Simulation summary

1. amorphous InGaZnO4 cooled from the melt at 3 K/ps, O atom (neighbours Ga at 1.84 Å (which has 4 O), Ga at 1.86 Å (4 O), In at 2.18 Å (5 O)), no defects, quench #3: r2SCAN ΔSCF (remark: not checked against measurements; a learned potential made the glass) O 1s core-level binding energy shift relative to the O average in the defect-free film 0.42 eV